DFT results

When Ca2NiSn6 (Amm2) is calculated with DFT-r2SCAN, the real part ε1 of the complex permittivity for 633 nm light is -2.1 and the optical dielectric constant (imaginary part, 633 nm) is 19.
When Ag8 Ga2 Mg1 (C2/m, monoclinic) is calculated with DFT-r2SCAN, the mean net atomic charge of Mg from Bader analysis is 1.57 e, the mean net atomic charge of Ag from Bader analysis is -0.25 e and the mean net atomic charge of Ga from Bader analysis is 0.23 e.
When KAg2FeV2O8 (P-3) is calculated with r²SCAN+U shifted to the HSE06 gap, the refractive index at 589 nm (E ⊥ c) is 2.25 and the refractive index nc at 589 nm is 2.30.
When Co1 Ir1 Sc1 Sn1 (F-43m, cubic) is calculated with DFT-r2SCAN, the Co–Sn nearest-neighbor distance is 2.75 angstrom, the Sc–Co nearest-neighbor distance is 2.75 angstrom and the Sc–Ir nearest-neighbor distance is 2.75 angstrom.
When Cr1 Nb2 Te6 (C2/m, monoclinic) is calculated with r²SCAN+rVV10, the mean net atomic charge of Cr from Bader analysis is 0.95 e, the mean net atomic charge of Nb from Bader analysis is 1.23 e and the mean net atomic charge of Te from Bader analysis is -0.57 e.
When Ce3 O12 Sr1 Ti4 (Pm, monoclinic) is calculated with r²SCAN+U, the Ti–O nearest-neighbor distance is 1.95 angstrom, the Ce–O nearest-neighbor distance is 2.41 angstrom and the Sr–O nearest-neighbor distance is 2.50 angstrom.
We ran DFT-r2SCAN on Gd5Pt2In4 (Pbam) and found that its avg. Bader vol. (Gd) is 19.4 Å3, its avg. Bader vol. (Pt) is 27.6 Å3 and its avg. Bader vol. (In) is 30.3 Å3.
When Ni2GaAl (Fm-3m) is calculated with DFT-r2SCAN, the Ni–Al nearest-neighbor distance is 2.48 angstrom and the Ni–Ga nearest-neighbor distance is 2.48 angstrom.
When Au1 Pd3 Sb8 (R-3, rhombohedral) is calculated with DFT-r2SCAN, the volume is 23.6 Å^3/atom.
We ran DFT-r2SCAN on Ag3 S4 V1 (C2/c, monoclinic) and found that its mean net atomic charge of Ag from Bader analysis is 0.47 e, its mean net atomic charge of V from Bader analysis is 1.59 e and its mean net atomic charge of S from Bader analysis is -0.75 e.
When Ge2 Ni2 Pr1 (I4/mmm, tetragonal) is calculated with DFT-r2SCAN, the bulk modulus is 120 GPa.
When O6 Sr1 Te1 Ti1 (P312, trigonal) is calculated with DFT-r2SCAN, the principal component of the electric field gradient at the strontium site is -3.45 ×10²¹ V/m², the η of the EFG at Sr is 0.00, the magnitude of the Sr quadrupole coupling constant is 25.5 MHz, the highest Sr NQR frequency is 4.24 MHz, the principal component of the electric field gradient at the titanium site is 1.66 ×10²¹ V/m² and the η of the EFG at Ti is 0.00.